DFT results

formula, space group, functional, result
Co3Ni7, "Amm2, #38", r2SCAN, mean Bader effective charge QB of Co 0.17 e; mean Bader effective charge QB of Ni -0.07 e
HfAg4Zn5, "P4/mmm, #123", r2SCAN, mean Bader effective charge QB of Hf 0.99 e; mean Bader effective charge QB of Ag -0.31 e; mean Bader effective charge QB of Zn 0.05 e
tetrapotassium orthosilicate, "P21/c, #14", r2SCAN, mean Bader effective charge QB of K 0.83 e; mean Bader effective charge QB of Si 3.27 e; mean Bader effective charge QB of O -1.64 e
Mg5Au4, "P63/mcm, #193", r2SCAN, mean Bader effective charge QB of Mg 1.58 e; mean Bader effective charge QB of Au -1.98 e
NaAgGaCl5, C2/c, r²SCAN+rVV10, mean Bader effective charge QB of Na 0.88 e; mean Bader effective charge QB of Ag 0.61 e; mean Bader effective charge QB of Ga 1.65 e; mean Bader effective charge QB of Cl -0.63 e
CsKNi(CN)4, "C2/c, #15", r2SCAN, mean Bader effective charge QB of Cs 0.91 e; mean Bader effective charge QB of K 0.89 e; mean Bader effective charge QB of Ni 0.77 e; mean Bader effective charge QB of C 0.82 e; mean Bader effective charge QB of N -1.46 e
Ba2CuGa3Al4, "P-4m2, #115", r2SCAN, mean Bader effective charge QB of Ba 1.16 e; mean Bader effective charge QB of Cu -0.96 e; mean Bader effective charge QB of Ga -1.44 e; mean Bader effective charge QB of Al 0.74 e
Mn2Rh6B, Fm-3m, r2SCAN, mean Bader effective charge QB of Mn 0.95 e; mean Bader effective charge QB of Rh -0.36 e; mean Bader effective charge QB of B 0.25 e
Ru3Rh, "Pmm2, #25", r2SCAN, mean Bader effective charge QB of Ru 0.06 e; mean Bader effective charge QB of Rh -0.17 e
C8H20N22O6, P-1, r²SCAN+rVV10, mean Bader effective charge QB of C 1.18 e; mean Bader effective charge QB of H 0.40 e; mean Bader effective charge QB of O -0.81 e; mean Bader effective charge QB of N -0.57 e
Na2CeVF8, P2/m, r²SCAN+U, mean Bader effective charge QB of Na 0.91 e; mean Bader effective charge QB of Ce 2.36 e; mean Bader effective charge QB of V 2.13 e; mean Bader effective charge QB of F -0.79 e
strontium hydroxide iodide, "C2/m, #12", r2SCAN, mean Bader effective charge QB of Sr 1.62 e; mean Bader effective charge QB of O -1.37 e; mean Bader effective charge QB of H 0.55 e; mean Bader effective charge QB of I -0.79 e